DFT results

Crystal	Symmetry	Theory	Density of electronic states g(E) within roughly 0.2 eV on either side of the Fermi level [states/eV per atom]
hexagonal WTiC₂	P6̄m2, #187	DFT-PBE	0.502